{"formula": "AlPdMg5", "sg": "P4/mmm", "xc": "r2SCAN meta-GGA", "shortest Mg–Pd distance [angstrom]": 2.70, "distance between nearest magnesium atoms [angstrom]": 2.97, "shortest Mg–Al distance [angstrom]": 3.03}
{"formula": "Y6Sb3PSe2", "sg": "C2/m", "xc": "r²SCAN+rVV10", "E_F-referenced center of mass of the occupied P 3p partial DOS [eV]": -3.32, "4p orbital population per Se atom (occupied states)": 4.7, "E_F-referenced center of mass of the occupied Se 4p partial DOS [eV]": -4.88}
{"formula": "CaTl2Na3O6", "sg": "C2/m", "xc": "r2SCAN meta-GGA", "DOS at the Fermi level (SOC included) [per eV per atom]": 0.38}
{"formula": "MnPb2SrCl8", "sg": "P2/m", "xc": "r²SCAN+U+rVV10", "electron effective mass along the b axis [m_0]": 0.53, "conduction-band effective mass at 10° from the c axis [m_0]": 0.95, "electron effective mass at 10° from the normal to the bc plane [m_0]": 3.6}